Computed values

We ran PET-OMAD-S (machine-learned potential) on ordered SnS<sub>0.5</sub>Se<sub>0.5</sub> in R-3m and found that its volume is 24.9 Å³ per atom. When CaFe<sub>4</sub>Ta in F-43m is calculated with r2SCAN (remark: doubtful: it includes the strain energy of another functional's geometry), the formation energy is 0.28 eV per atom. We ran PBE+D3(BJ) on Al3B5P8 in Pm and found that its formation energy is -0.04 eV per atom. We ran PET-MAD-S 1.6 (machine-learned potential) on SnP3 in R-3m (remark: without LO-TO splitting) and found that its highest zone-center phonon is 388 cm⁻¹. When ordered Ge<sub>0.1</sub>Si<sub>0.9</sub> in Cm (+2% uniaxial strain along [010]) is calculated with PET-MAD-S 1.6 (machine-learned potential), the volume is 20.6 Å³ per atom. We ran CHGNet 0.3.0 (machine-learned potential) on Cu2NiTi3S8 in R-3m (-0.8% biaxial strain in the (0001) plane) and found that its volume is 17.3 Å³ per atom. We ran SevenNet-l3i5 (machine-learned potential) on cobalt monogermanide in F-43m and found that its formation energy is 0.41 eV per atom. When N<sub>6</sub>Nb<sub>2</sub>Ti<sub>3</sub>Zr in P4/mmm (+4.5% uniaxial strain along [100], other dimensions held) is calculated with PET-MAD-S 1.6 (machine-learned potential), the energy relative to the unstrained cell is 24.67 meV/atom and the uniaxial stress, positive in tension is 16.06 GPa.